Computed values

[GAM] monoclinic Ni₂PtF₈ (space group C2/m), (001) surface plane, t_film = 4.2 Å (remark: not the ground state): magnetic moment = 0.36 μ_B/atom
[GGA-PBEsol] B2 NiAl (space group Pm-3m), nickel-site vanadium, sublattice concentration 1/16: DOS within ~0.4 eV of E_F = 0.562 states/eV per atom
[r²SCAN+SOC] cubic IrPt₇ (space group Fm-3m), neutral iridium-on-platinum antisite defect (next to 2 Ir and 10 Pt), 32-atom host supercell: DOS within ~0.4 eV of E_F = 1.346 states/eV per atom
[r²SCAN+D3(BJ)] Hf3Zr2Se7Te3 (space group P3m1), S substituting for Se (site 6 of 7), 1 in 21: DOS within ~0.4 eV of E_F = 0.182 states/eV per atom
[r2SCAN meta-GGA] monoclinic Sc₂Mn₂Ga₂C (space group C2/m), (100) surface plane, t_film = 13.0 Å (remark: doubtful: the cells may be in different spin or electronic states, so their differences needn't come from the stated change): DOS within ~0.2 eV of E_F = 0.541 states/eV per atom, electron spin polarization in an energy window around E_F = 6.22 %
[N12] monoclinic Ag₃Al (space group C2/c), neutral vacant silver site (next to 9 Ag and 3 Al), 32-atom host supercell, Ag-rich regime (remark: doubtful: it includes the strain energy of another functional's geometry): formation enthalpy = 0.96 eV
[r2SCAN meta-GGA] cubic V₂WFe (space group Fm-3m), vanadium-site niobium, sublattice concentration 1/16: substitution energy E_sub = 0.56 eV
[vdW-DF-cx] alpha-NiMoO₄ (space group C2/m), molybdenum-site cobalt (site 2 of 2), sublattice concentration 1/4 (remark: doubtful: it includes the strain energy of another functional's geometry): substitution energy E_sub = 6.06 eV